Simulation summary

Calculations on tetragonal Rb2RuClBr5 (I4mm, no. 107) (keeping the Cs2RuClBr5 lattice) with PBEsol+SOC yield a magnetic moment of 0.22 μB/atom.
With hybrid DFT (HSE06), we obtain for tetragonal Pd-Ni-Ga compound PdNi2Ga (P4/mmm, no. 123) (keeping the PdNi2Al lattice) a magnetic moment of 0.32 μB/atom.
With DFT (PBEsol), we obtain for hexagonal Mg2V3O8 (magnesium vanadium oxide) (P6_3mc, no. 186) a magnetic moment of 0.23 μB/atom.
With vdW-DF-cx, we obtain for orthorhombic Mn2IrB2 (manganese iridium boride) (Cmmm, no. 65) a magnetic moment of 1.04 μB/atom.
Calculations on cubic ordered Hf0.5Ti0.5Fe2 (F-43m, no. 216) with GAM (remark: doubtful) yield a magnetic moment of 1.27 μB/atom.
Calculations on hexagonal CsNdS2 (cesium neodymium sulfide) (P6_3/mmc, no. 194) (ε_biax = +1.5% in the (0001) plane) with DFT (r2SCAN) yield a magnetic moment of 0.75 μB/atom.
Calculations on tetragonal BaCoNiP2 (barium cobalt nickel phosphide) (I-4m2, no. 119) with LAK yield a magnetic moment of 0.36 μB/atom.
Calculations on orthorhombic Hf2CrN3 (hafnium chromium nitride) (Immm, no. 71) (ε_biax = +0.75% in the (001) plane) with DFT (r2SCAN) yield a magnetic moment of 0.43 μB/atom.
Calculations on tetragonal BaCrNiAs2 (barium chromium nickel arsenide) (I-4m2, no. 119) (ε_biax = +3.6% in the (100) plane) with PBEsol+SOC yield a magnetic moment of 0.41 μB/atom.
With WC, we obtain for rhombohedral KRhF6 (potassium rhodium fluoride) (R-3, no. 148) (at p = 10 GPa) a magnetic moment of 0.25 μB/atom.
In the lab, unstrained FeB (Pnma) shows a saturation moment per atom of 0.56 μB (extrapolated to 0 K). With mBEEF, we obtain for orthorhombic iron monoboride (Cmcm, no. 63) (biaxially strained by +2.4% in the (001) plane, cell otherwise fixed) a magnetic moment of 0.98 μB/atom.
Calculations on hexagonal Sr-Co-Al compound SrCo3Al2 (P6/mmm, no. 191) with DFT (PBEsol) yield a magnetic moment of 0.34 μB/atom.
With PBEsol+SOC, we obtain for Ta2FeCoPt4 (Cmmm) a magnetic moment of 0.42 μB/atom.
With DFT (r2SCAN), we obtain for cubic Y-Ti-In-Ga compound YTiInGa (F-43m, no. 216) (remark: not the ground state) a magnetic moment of 0.46 μB/atom.
With DFT (PBEsol), we obtain for tetragonal VRuTaO6 (vanadium ruthenium tantalum oxide) (P4_2nm, no. 102) a magnetic moment of 0.01 μB/atom.
Calculations on orthorhombic Mo-Mn-V-Pt compound Mo2MnVPt4 (Cmmm, no. 65) with AM05 yield a magnetic moment of 0.30 μB/atom.
Calculations on orthorhombic Fe-Ga compound Fe5Ga (Cmmm, no. 65) (biaxially strained by +1.6% in the (001) plane, cell otherwise fixed) with DFT (LDA) yield a magnetic moment of 1.87 μB/atom.
With hybrid DFT (HSE06), we obtain for tetragonal CeScSi (cerium scandium silicide) (I4/mmm, no. 139) a magnetic moment of 0.66 μB/atom.
With rev-vdW-DF2+SOC, we obtain for tetragonal Hf-Al-Mn compound HfAl2Mn3 (P4/mmm, no. 123) (remark: doubtful: the result may owe much to the strain of another method's geometry) a magnetic moment of 1.15 μB/atom.
Calculations on cubic Ta-Fe-Al compound TaFe2Al (Fm-3m, no. 225) (keeping the VFe2Al lattice) with DFT (PBEsol) yield a magnetic moment of 0.00 μB/atom.
Calculations on Re2MoS4Se2 (P-6m2) with HSE06+D3(BJ) yield a magnetic moment of 0.20 μB/atom.
Calculations on cubic Ta-Ru-Fe compound TaRuFe4 (F-43m, no. 216) with hybrid DFT (HSE06) yield a magnetic moment of 2.11 μB/atom.
With DFT (LDA), we obtain for Mn3Si2Al (Cmmm) (on the lattice of Mn3Ga2Al) a magnetic moment of 1.06 μB/atom.
With v2-sregTM, we obtain for Ni3Sn-type Mn3Sn a magnetic moment of 2.57 μB/atom.
Calculations on Cr2MoFe (Fm-3m) (on the lattice of V2MoFe) with r²SCAN-L yield a magnetic moment of 0.58 μB/atom.
With optB88-vdW, we obtain for trigonal Ta-Cr-Rh compound Ta2CrRh9 (P-3m1, no. 164) a magnetic moment of 0.12 μB/atom.
Calculations on trigonal V2Sn3S7Se3 (P3m1, no. 156) with rVV10 yield a magnetic moment of 0.14 μB/atom.
Calculations on orthorhombic YMoO3 (yttrium molybdenum oxide) (Pnma, no. 62) (under uniaxial strain of -1.2% in the [001] direction) with hybrid DFT (HSE06) (remark: not the ground state) yield a magnetic moment of 0.60 μB/atom.
Calculations on orthorhombic CaMn2Ge2 (calcium manganese germanide) (Fmmm, no. 69) with DFT (PBEsol) yield a magnetic moment of 0.82 μB/atom.
With LDA+SOC, we obtain for cubic Au-Ni-In compound AuNiIn (F-43m, no. 216) (keeping the AuAgIn lattice) a magnetic moment of 0.00 μB/atom.
Calculations on stannite Ag2CoSnS4 (biaxially strained by +1.6% in the (100) plane, cell otherwise fixed) with HISS yield a magnetic moment of 0.00 μB/atom.
With PBEsol+SOC, we obtain for tetragonal Nb-Co-Cu compound NbCo2Cu (P4/mmm, no. 123) (keeping the NbRh2Cu lattice) a magnetic moment of 0.00 μB/atom.